Calculated properties

With DFT-HSE06, we obtain for Sr2ScReO6 [I4/m] a calculated least direct gap of 0.80 eV. Calculations on AgCdInI6 (silver cadmium indium iodide) [C2] with DFT-PBE yield a volume of 84 Å³/atom. Calculations on antifluorite potassium hexachloropalladate with r2SCAN with spin-orbit coupling yield a valley splitting of the valence edge in r2SCAN of 0.000 meV. Calculations on CeTa3N5 (cerium tantalum nitride) [Cmcm] with DFT-PBE yield a volume of 12 Å³/atom.